We ran r2SCAN+rVV10 on C10H19NO6 (P1) and found that its electrons per atom (filled shells, N 2p) is 3.5 and its band centre from the valence band top (filled shells, N 2p) is -3.98 eV.